We ran r²SCAN on substitutional Ge on the C site in tetragonal Si5C (P-4m2) (1 in 8) and found that its density of states within about 0.4 eV of the Fermi energy is 0.034 states/eV per atom.